Compound & Symmetry & System & Method & Calculated widest gap near the Fermi level [eV] & Calculated gap between filled and empty levels [eV] \\
\hline
rhombohedral SnIn$_{2}$CdO$_{6}$ & #146 & - & PBEsol & 0.896 & 0.896 \\
cubic CrNaRb$_{2}$F$_{6}$ & #225 & barium-on-rubidium substitution, 1 in 6 & r2SCAN & 2.260 & 0.000 \\
rhombohedral BiYMg$_{2}$O$_{6}$ & #146 & antimony-on-bismuth substitution, 1 in 4 & HISS & 4.314 & 4.314 \\
triclinic SbSe$_{11}$Cl$_{6}$ & #1 & middle pair & HSE06+D3(BJ) & 0.477 & 0.000 \\